Computed values

Compound & Space group & Theory & Polycrystalline longitudinal sound velocity [km/s] & Transverse acoustic velocity v$_{T}$ in polycrystalline form [km/s] & Debye temperature derived from elastic moduli [K] \\
\hline
Pt$_{6}$AuBi & Fm$\bar{3}$m & PET-OMat-S (machine-learned potential) & 3.342 & 1.121 & 147.8 \\